Simulation summary

formula; case; functional; remark; reactant adsorption energy (negative if bound) [eV]; energy of reaction ΔEr (reactants and products both separated) [eV]; energy of the adsorbed products relative to the separated reactants, prior to desorption [eV]; desorption energy of the gas-phase product [eV]
amorphous SiO2 with 4.1 OH per nm²; reaction O-H* + Si3H8 → O-SiH2(SiH3)* + SiH4 (first ligand exchange), 1.45 nm² cell; rev-vdW-DF2//r²SCAN+rVV10; "not checked against measurements; one patch of a glass that a learned potential made"; -0.69; -1.07; -1.21; 0.14